DFT results

The reaction Zn-O + H2 → Zn-H + H-O of one molecule with one Zn-O bond in glassy Zn₂SiO₄ (one bond picked for a low TS: Zn–O = 3.4 Å, attacked Zn CN 3 (O), leaving O with 1 Si and 1 Zn, angles to bond 107° and 120°, in the product) was studied in r2SCAN+rVV10 (remark: a learned potential made the glass; other bonds change too; reducing the cations instead may be far more favourable; the attacked bond doesn't fully break), where its separation between the Zn under attack and the departing O equals 3.42 Å, its distance between the attacked Zn and the attacking H of the molecule equals 1.58 Å, its distance between the molecule's attacking and transferred hydrogen atoms equals 1.29 Å and its distance of the transferred hydrogen atom from the leaving oxygen atom equals 1.03 Å.